First-principles data

HISS predicts that NaRhSe<sub>2</sub> (space group R-3m) has an electron effective mass m* of 0.31 m0.
PBEsol+U gives SrNiTeO<sub>6</sub> (space group P312) an electron effective mass m* of 2.09 m0.
PBEsol predicts that BaPb3F8 (space group Pm-3m) has an electron effective mass m* of 1.03 m0.
HSE06 predicts that ScZn3GaS6 (space group R3m) has an electron effective mass m* of 0.31 m0.
MS-PBEl gives La<sub>2</sub>NbAsO<sub>8</sub> (space group I-4m2) an electron effective mass m* of 0.99 m0.
PBEsol gives I6K2RbY (space group R-3) (remark: doubtful) an electron effective mass m* of 2.60 m0.
r2SCAN predicts that KIBr<sub>2</sub> (space group R-3m) has an electron effective mass m* of 0.72 m0.
rev-vdW-DF2 predicts that TaSe<sub>2</sub>H (space group R3m) has an electron effective mass m* of 0.56 m0.
r2SCAN predicts that CaPdO3 (space group Cmcm) has an electron effective mass m* of 1.04 m0.
r2SCAN predicts that CaSnSb<sub>2</sub>O<sub>8</sub> (space group Cmmm) has an electron effective mass m* of 0.27 m0.
mTASK predicts that ordered HfS<sub>0.5</sub>Se<sub>1.5</sub> (space group Pm) has an electron effective mass m* of 0.53 m0.
PBEsol gives LiGeP (space group P3m1) an electron effective mass m* of 0.39 m0.